NiAl(110) (clean surface), surface Ni atom (bonded to 6 Al and 4 Ni, and to S of the adsorbate; 0.1 Å above the adsorbate-free surface's top heavy atom) beside intact adsorbed MeSH, coverage 1.08 per nm²
functional: r2SCAN+rVV10
shortest bond length Ni-Al: 2.50 Å
longest bond length Ni-Al: 2.54 Å
shortest bond length Ni-Ni: 2.90 Å
longest bond length Ni-Ni: 2.95 Å
bond length Ni-S (to the adsorbate): 2.24 Å